Relaxed structures from a DFT study of interstitial Cu at the perfect screw dislocation in InP (F-43m)

They can include metastable forms and reference structures, such as a clean host or a free molecule. Learned potentials proposed many of the starting structures, and made any amorphous part.

The defect in the dipole's cell (CuIn288P288, charge -1), relaxed in r2SCAN:
577
Lattice="22.1075 -20.4519 2.0873 21.4886 20.4519 -2.0897 0 0 16.707" pbc="T T T"
In 31.318 10.641 -1.012
P 14.396 9.729 -0.812
P 28.891 9.853 -0.786
In 14.392 7.173 -0.712
P 26.491 6.427 -0.597
P 21.65 9.804 -0.57
In 16.804 10.595 -0.64
In 24.059 10.677 -0.611
P 16.804 13.15 -0.61
In 26.46 14.116 -0.635
P 19.251 6.373 -0.546
In 21.657 7.247 -0.523
P 24.054 13.236 -0.539
In 19.207 14.025 -0.51
In 19.278 3.822 -0.388
P 19.186 16.578 -0.348
In 21.582 17.465 -0.322
In 35.163 0.339 -0.025
In 42.369 0.419 0.033
P 21.497 20.01 -0.018
In 6.025 0.503 0.11
P 26.745 -3.796 0.405
In 14.694 -3.078 0.412
In 31.223 0.566 0.44
P 5.918 3.041 0.419
In 29.158 -2.91 0.499
In 37.418 3.758 0.476
P 12.343 -4.048 0.74
P 35.027 2.855 0.698
In 8.326 3.853 0.679
In 12.281 -6.567 0.825
P 8.33 6.419 0.781
P 31.633 -7.206 0.85
In 32.551 7.225 0.934
P 10.752 9.777 1.009
P 32.548 9.792 1.041
In 10.748 7.214 1.127
P 9.834 -7.249 1.191
In 34.038 -6.375 1.237
In 13.179 10.58 1.246
P 34.002 -3.803 1.346
P 30.106 6.517 1.271
In 27.686 10.715 1.327
P 13.23 2.888 1.375
In 30.127 3.982 1.36
P 15.619 6.33 1.407
P 27.692 13.277 1.418
P 11.149 -0.615 1.52
In 18.027 7.2 1.526
In 25.277 7.284 1.491
P 18.023 9.756 1.46
P 25.276 9.844 1.468
In 20.43 10.63 1.519
In 15.59 13.993 1.473
P 4.946 -3.778 1.644
In 7.344 -2.874 1.566
P 27.74 3.021 1.646
In 15.628 3.774 1.576
P 22.869 6.408 1.573
P 20.425 13.186 1.572
In 22.828 14.063 1.568
In 36.429 -3.045 1.656
P 20.486 2.966 1.732
In 22.886 3.852 1.725
P 22.8 16.616 1.742
In 13.457 0.38 2
In 20.57 0.42 2.044
In 27.684 0.452 1.982
P 18.181 -0.471 2.103
P 36.314 -0.504 2.089
P 25.308 -0.415 2.063
In 38.724 0.384 2.127
In 2.383 0.461 2.086
P 7.246 -0.352 2.171
P 20.81 -17.484 2.416
In 23.208 -16.596 2.419
P 23.093 -3.837 2.386
In 18.276 -3.019 2.381
In 25.495 -2.949 2.441
P 15.877 -3.897 2.526
P 38.661 2.926 2.527
In 4.718 3.881 2.525
P 23.183 -14.041 2.569
In 18.331 -13.258 2.614
In 25.59 -13.17 2.645
In 20.735 -9.824 2.616
P 20.725 -7.266 2.559
In 23.132 -6.389 2.564
P 15.923 -14.129 2.727
P 18.327 -10.698 2.674
P 25.591 -10.61 2.671
P 28.006 -7.17 2.717
In 15.889 -6.452 2.668
P 30.455 -3.735 2.701
In 11.036 -3.02 2.701
In 28 -9.729 2.81
P 9.554 3.125 2.837
In 13.483 -9.861 2.894
P 13.485 -7.304 2.928
In 30.429 -6.309 2.895
In 33.783 3.79 2.875
P 33.779 6.36 2.978
In 9.49 0.59 3.09
In 31.328 10.673 3.166
P 35.296 -7.322 3.295
In 8.625 -6.329 3.324
In 31.222 0.654 3.283
P 11.986 6.341 3.266
In 11.989 3.772 3.39
In 28.886 7.329 3.387
P 14.398 9.732 3.367
P 28.897 9.883 3.398
P 8.662 -3.754 3.52
In 32.836 -2.988 3.511
P 31.337 3.196 3.452
In 14.402 7.177 3.467
In 16.806 10.595 3.537
In 26.456 14.106 3.538
P 19.241 6.356 3.634
P 26.486 6.448 3.576
P 21.645 9.795 3.609
In 24.053 10.67 3.57
P 16.808 13.15 3.567
P 24.05 13.228 3.64
P 37.694 -3.908 3.708
P 16.849 2.918 3.716
In 26.503 3.889 3.705
In 21.648 7.237 3.655
In 19.212 14.026 3.667
In 40.086 -3.023 3.844
In 3.708 -2.946 3.778
P 24.099 3.011 3.827
In 19.258 3.799 3.796
P 19.193 16.579 3.83
In 21.587 17.469 3.858
P 40.017 -0.475 4.144
P 21.763 -0.448 4.146
P 28.975 -0.347 4.084
In 16.885 0.381 4.131
In 24.129 0.464 4.119
P 14.448 -0.489 4.247
P 3.549 -0.411 4.157
In 42.401 0.419 4.179
In 5.917 0.46 4.244
P 21.507 20.016 4.157
In 35.245 0.377 4.293
P 24.426 -17.447 4.488
In 19.576 -16.649 4.53
P 19.486 -3.877 4.479
In 21.882 -2.992 4.453
In 19.514 -6.43 4.644
P 26.733 -3.78 4.578
In 14.63 -3.035 4.588
P 5.946 3.021 4.596
P 19.554 -14.089 4.688
P 26.803 -14.017 4.739
In 21.96 -13.21 4.664
P 21.955 -10.652 4.707
In 24.365 -9.776 4.745
P 17.111 -7.304 4.741
P 24.357 -7.218 4.672
In 29.134 -2.868 4.663
In 37.428 3.774 4.668
In 17.117 -9.86 4.777
In 26.768 -6.337 4.771
P 32.92 -0.595 4.762
In 14.71 -13.28 4.851
In 29.211 -13.165 4.923
P 14.712 -10.725 4.939
P 29.211 -10.611 4.914
P 12.191 -3.777 4.891
P 35.029 2.895 4.879
In 8.327 3.965 4.899
P 31.64 -7.249 5.022
In 12.228 -6.371 4.995
P 8.316 6.496 4.971
In 31.635 -9.805 5.144
In 32.537 7.223 5.112
P 10.755 9.781 5.188
P 32.543 9.79 5.214
In 10.756 7.224 5.301
P 9.83 -7.21 5.373
In 34.087 -6.553 5.384
In 13.187 10.558 5.443
P 34.149 -4.034 5.458
P 30.097 6.496 5.453
In 27.673 10.718 5.509
P 13.212 2.826 5.589
In 30.082 3.946 5.556
P 15.61 6.31 5.591
P 18.02 9.75 5.639
P 25.27 9.836 5.649
P 27.672 13.271 5.603
In 7.365 -2.919 5.719
In 18.019 7.191 5.705
In 25.274 7.276 5.675
In 20.428 10.63 5.699
In 15.598 13.983 5.656
In 22.832 14.069 5.747
P 4.952 -3.793 5.817
In 36.503 -3.075 5.817
P 27.691 3.054 5.81
In 15.614 3.746 5.769
P 22.866 6.408 5.753
P 20.426 13.188 5.752
P 20.491 2.966 5.91
In 22.893 3.853 5.905
P 22.811 16.625 5.92
In 9.463 0.554 6.041
In 27.701 0.503 6.086
P 18.178 -0.483 6.204
P 36.543 -0.545 6.247
P 25.322 -0.399 6.221
In 20.558 0.417 6.193
P 7.124 -0.411 6.301
In 38.88 0.388 6.289
In 2.399 0.461 6.293
In 13.35 0.344 6.435
In 18.261 -3.026 6.542
P 20.808 -17.488 6.589
In 23.205 -16.605 6.591
P 23.097 -3.832 6.571
In 25.497 -2.933 6.621
P 23.182 -14.049 6.744
P 20.725 -7.263 6.742
In 23.132 -6.386 6.744
P 15.865 -3.911 6.659
P 38.682 2.918 6.701
In 4.718 3.88 6.675
In 18.333 -13.252 6.796
In 25.589 -13.175 6.823
P 25.581 -10.62 6.845
In 20.736 -9.82 6.797
In 15.886 -6.465 6.828
P 30.414 -3.809 6.828
P 15.925 -14.117 6.918
P 18.328 -10.692 6.859
P 27.987 -7.207 6.885
In 13.477 -9.864 7.033
In 27.995 -9.763 6.98
P 13.473 -7.306 7.025
P 32.895 -0.597 7.032
P 9.543 2.989 6.968
In 30.409 -6.365 7.057
In 11.04 -3.127 7.133
In 33.725 3.767 7.053
P 33.76 6.343 7.152
In 31.318 10.65 7.346
In 32.846 -3.134 7.43
P 11.97 6.34 7.441
P 35.312 -7.353 7.501
In 8.604 -6.348 7.517
In 11.941 3.776 7.543
P 11.148 -0.612 7.614
P 31.297 3.058 7.576
In 28.875 7.333 7.555
P 14.398 9.718 7.559
P 28.886 9.879 7.574
P 8.611 -3.789 7.735
In 14.393 7.165 7.65
In 16.805 10.589 7.718
In 24.058 10.679 7.75
In 26.459 14.116 7.726
P 19.251 6.374 7.814
P 26.484 6.436 7.761
In 21.659 7.248 7.838
P 21.649 9.805 7.79
P 16.807 13.144 7.753
P 24.051 13.238 7.822
In 19.208 14.024 7.849
P 37.704 -3.92 7.907
P 16.884 2.931 7.901
In 26.507 3.875 7.918
In 40.094 -3.031 8.026
In 3.721 -2.932 7.952
P 24.099 3.006 8.013
In 19.281 3.822 7.974
P 19.191 16.576 8.018
In 21.585 17.465 8.037
P 28.782 -0.471 8.191
P 40.072 -0.487 8.337
P 3.632 -0.393 8.345
P 21.738 -0.439 8.325
In 35.125 0.306 8.251
In 17.095 0.404 8.308
In 24.126 0.456 8.286
P 21.509 20.011 8.34
P 14.764 -0.534 8.4
In 42.43 0.424 8.364
In 31.065 0.623 8.419
In 6.03 0.503 8.464
In 21.869 -2.985 8.629
P 24.425 -17.444 8.665
In 19.587 -16.642 8.71
P 19.467 -3.869 8.653
P 26.719 -3.817 8.748
In 21.963 -13.213 8.839
P 24.348 -7.234 8.849
In 19.501 -6.425 8.821
In 14.695 -3.075 8.768
In 29.132 -2.951 8.823
P 5.921 3.041 8.773
In 37.397 3.727 8.83
P 19.559 -14.088 8.864
P 26.806 -14.017 8.917
P 21.954 -10.658 8.884
In 24.362 -9.788 8.923
P 17.093 -7.295 8.921
In 26.757 -6.367 8.943
In 14.688 -13.269 9.033
In 17.1 -9.856 8.957
P 34.989 2.818 9.017
In 8.328 3.854 9.033
In 29.208 -13.148 9.133
P 14.685 -10.7 9.116
P 29.211 -10.597 9.102
P 12.344 -4.045 9.096
P 8.331 6.419 9.136
P 31.639 -7.239 9.195
In 12.283 -6.563 9.18
In 31.64 -9.797 9.324
In 32.552 7.227 9.293
P 10.751 9.779 9.368
P 32.549 9.793 9.396
P 9.835 -7.242 9.547
In 34.07 -6.465 9.529
In 10.748 7.217 9.483
P 34.081 -3.923 9.563
P 30.105 6.524 9.616
In 13.174 10.593 9.609
P 13.229 2.891 9.732
In 30.129 3.99 9.695
In 27.688 10.713 9.698
P 15.617 6.336 9.774
P 18.02 9.759 9.823
P 25.277 9.843 9.827
P 27.693 13.276 9.78
In 15.578 14.003 9.824
In 7.341 -2.873 9.924
P 11.147 -0.613 9.875
In 15.627 3.779 9.937
P 22.873 6.407 9.933
In 18.026 7.203 9.885
In 25.281 7.283 9.855
In 20.427 10.634 9.879
P 20.418 13.189 9.936
In 22.822 14.066 9.929
P 4.944 -3.777 10.006
In 36.467 -3.025 9.972
P 27.75 3.004 9.983
P 20.493 2.965 10.094
In 22.895 3.85 10.091
P 22.792 16.619 10.108
P 36.439 -0.484 10.33
In 27.676 0.427 10.294
P 25.298 -0.425 10.409
In 13.455 0.383 10.356
In 20.581 0.42 10.419
In 38.818 0.379 10.412
In 2.393 0.461 10.444
P 18.19 -0.47 10.466
P 7.241 -0.352 10.531
P 23.092 -3.841 10.74
In 18.277 -3.019 10.739
P 20.819 -17.484 10.768
In 23.214 -16.594 10.772
In 25.497 -2.958 10.796
P 23.183 -14.041 10.923
P 20.721 -7.271 10.913
In 23.128 -6.393 10.919
P 15.879 -3.896 10.881
P 38.668 2.917 10.871
In 4.722 3.883 10.879
In 18.319 -13.27 10.969
In 25.589 -13.174 10.999
P 18.321 -10.707 11.028
P 25.585 -10.616 11.024
In 20.729 -9.829 10.97
In 15.89 -6.452 11.023
P 30.431 -3.789 11.008
P 15.911 -14.151 11.079
P 27.993 -7.191 11.064
In 11.035 -3.018 11.055
In 13.484 -9.86 11.25
In 27.993 -9.744 11.162
In 30.417 -6.347 11.233
P 9.553 3.128 11.193
In 33.79 3.755 11.216
P 13.486 -7.304 11.282
In 31.109 0.687 11.263
P 33.779 6.334 11.325
In 9.487 0.593 11.445
P 33.229 -0.612 11.475
In 31.329 10.665 11.523
In 32.857 -3.093 11.637
P 11.984 6.349 11.623
P 35.282 -7.308 11.659
In 8.626 -6.328 11.681
In 11.988 3.779 11.745
P 14.385 9.76 11.738
P 31.348 3.162 11.765
In 14.394 7.2 11.829
In 28.905 7.294 11.76
P 28.904 9.855 11.759
P 8.663 -3.754 11.876
P 26.498 6.43 11.932
In 16.798 10.61 11.894
In 24.053 10.669 11.927
P 16.789 13.166 11.928
In 26.455 14.106 11.896
P 19.242 6.356 11.989
In 21.649 7.237 12.011
P 21.645 9.795 11.964
P 24.05 13.227 11.995
In 19.195 14.036 12.027
P 37.673 -3.897 12.062
In 3.701 -2.944 12.139
P 16.851 2.917 12.072
In 26.533 3.869 12.057
In 40.07 -3.017 12.2
P 24.123 3.003 12.187
In 19.26 3.799 12.153
P 19.165 16.59 12.197
In 21.565 17.474 12.219
P 29.016 -0.359 12.388
P 40.022 -0.469 12.493
P 3.541 -0.41 12.524
P 21.802 -0.444 12.514
In 16.886 0.38 12.489
In 42.403 0.42 12.537
In 24.183 0.455 12.5
P 21.476 20.02 12.534
P 14.448 -0.49 12.602
In 35.315 0.379 12.564
In 5.91 0.462 12.605
P 24.431 -17.445 12.842
P 19.494 -3.877 12.834
In 21.892 -2.99 12.811
In 19.575 -16.644 12.879
P 26.758 -3.776 12.924
In 14.63 -3.035 12.943
P 19.556 -14.086 13.04
In 21.961 -13.207 13.017
P 24.361 -7.215 13.025
In 19.516 -6.43 12.999
In 29.177 -2.876 12.995
P 5.946 3.024 12.952
In 37.429 3.769 13.018
P 26.806 -14.014 13.093
P 21.956 -10.648 13.061
In 17.115 -9.863 13.131
In 24.366 -9.773 13.099
P 17.113 -7.306 13.096
In 26.774 -6.334 13.121
In 14.705 -13.29 13.203
P 12.19 -3.78 13.245
P 35.035 2.881 13.228
In 29.214 -13.159 13.278
P 14.711 -10.732 13.292
P 29.213 -10.605 13.268
In 12.228 -6.374 13.349
In 8.328 3.971 13.255
P 8.318 6.504 13.326
P 31.636 -7.23 13.375
In 31.635 -9.787 13.499
In 32.545 7.199 13.464
P 10.752 9.803 13.545
Cu 32.87 -0.414 13.609
P 32.544 9.771 13.566
P 9.831 -7.217 13.728
In 34.07 -6.469 13.733
In 10.756 7.241 13.656
P 34.068 -3.938 13.782
P 30.125 6.411 13.813
In 13.168 10.625 13.804
P 13.21 2.827 13.941
P 15.609 6.313 13.941
In 27.678 10.706 13.862
In 30.138 3.835 13.951
In 25.28 7.266 14.026
P 18.018 9.755 13.989
P 25.273 9.828 14
In 20.426 10.633 14.05
P 27.675 13.261 13.955
In 15.573 14.008 14.016
In 7.364 -2.919 14.074
In 15.611 3.749 14.12
P 22.87 6.403 14.104
In 18.017 7.195 14.056
P 20.423 13.191 14.101
In 22.829 14.071 14.098
P 4.952 -3.793 14.174
In 36.451 -3.048 14.154
P 27.719 3.036 14.173
P 20.498 2.964 14.261
In 22.902 3.849 14.255
P 22.807 16.626 14.27
In 9.46 0.556 14.396
In 20.57 0.416 14.547
In 27.84 0.496 14.474
P 18.187 -0.484 14.555
P 36.51 -0.52 14.604
P 25.427 -0.393 14.595
In 38.858 0.383 14.634
P 7.123 -0.412 14.657
In 2.376 0.461 14.658
In 13.346 0.344 14.787
P 20.809 -17.485 14.939
In 23.205 -16.601 14.942
P 23.119 -3.824 14.926
In 18.263 -3.028 14.895
P 15.867 -3.913 15.012
In 25.526 -2.933 14.974
In 4.715 3.883 15.029
P 23.186 -14.044 15.096
In 18.334 -13.25 15.149
P 20.733 -7.258 15.097
In 23.142 -6.38 15.099
P 38.684 2.92 15.052
In 25.592 -13.168 15.176
P 18.331 -10.689 15.213
P 25.587 -10.612 15.198
In 20.739 -9.816 15.152
P 27.995 -7.192 15.238
In 15.885 -6.468 15.181
P 30.423 -3.771 15.198
P 15.928 -14.119 15.269
In 28 -9.75 15.334
P 9.542 2.991 15.322
In 13.475 -9.872 15.385
P 13.473 -7.312 15.378
In 30.412 -6.328 15.409
In 33.733 3.738 15.432
In 11.039 -3.129 15.485
P 33.764 6.324 15.509
In 32.84 -3.041 15.833
P 32.974 -0.531 15.773
P 11.97 6.343 15.791
P 35.265 -7.27 15.883
In 8.604 -6.352 15.869
In 11.94 3.778 15.895
In 28.893 7.299 15.896
P 11.145 -0.613 15.966
P 31.333 2.965 16.025
P 8.612 -3.793 16.087
P 16.883 2.928 16.247
P 37.649 -3.893 16.264
In 3.717 -2.93 16.304
In 26.515 3.867 16.271
In 40.049 -3.019 16.391
P 24.105 3.002 16.363
In 24.161 0.452 16.631
P 14.761 -0.537 16.748
P 39.988 -0.475 16.735
P 3.627 -0.392 16.699
P 21.762 -0.436 16.673
P 28.916 -0.406 16.654
In 17.09 0.401 16.652
P 24.421 -17.441 17.019
P 19.474 -3.866 17.005
In 21.877 -2.982 16.978
In 19.586 -16.639 17.059
P 19.563 -14.084 17.216
In 21.967 -13.208 17.191
P 21.961 -10.652 17.237
P 24.361 -7.222 17.204
In 19.504 -6.423 17.174
P 26.807 -14.012 17.271
In 17.1 -9.856 17.309
In 24.369 -9.778 17.277
P 17.095 -7.294 17.274
In 26.772 -6.348 17.299
In 14.688 -13.273 17.384
In 29.209 -13.138 17.487
P 14.685 -10.703 17.469
P 29.214 -10.584 17.457
In 31.64 -9.771 17.682
